crystal & symmetry & method & static dielectric constant κ \\
\hline
α-BP3N6 & - & DFT-r2SCAN & 8 \\
orthorhombic SrBa3Te4 & Cmmm & r²SCAN and r²SCAN+rVV10 & 11 \\